Task: estimate the r²SCAN result for MnFeSi2 in Fm-3m.
Answer: enthalpy of formation -0.20 eV/atom